Calculated properties

formula, case, method, remark, nuclear quadrupole coupling constant C_Q of ¹⁷O [MHz]
amorphous InGaZnO4 of low density (5.24 g/cm³), "O atom (bonded to 2 In, 1 Ga and 1 Zn; 2.84 Å from the defect) at interstitial H (charge -1; as H on metal; nearest metals Ga at 1.6 Å, In at 2.0 Å, Ga at 2.9 Å, Ga at 3.1 Å and Ga at 3.1 Å)", HSE06 on r²SCAN geometries, such values missed their lab check; a learned potential made the glass; usually not the lowest form at this charge, 2.20